{"formula": "α-cristobalite SiO₂(101) surface with 4.9 single silanol groups per nm²", "case": "band of the Si-O stretch of OH bonded to Ga and Si (one mode per cell) at the reacting site before the step Ga-O-H* + HfCl4 → Ga-O-HfCl3* + HCl (earlier: GaMe3 binds at O-H and loses Me as CH4, then H2O replaces the grafted group's Me with OH, releasing CH4 (twice)), slab model with a cell area of 1.6 nm²", "xc": "DFT (PBEsol)", "remark": "such values missed their lab check in r2SCAN+rVV10; another conformer than in r2SCAN+rVV10", "harmonic wavenumber [cm-1]": 807}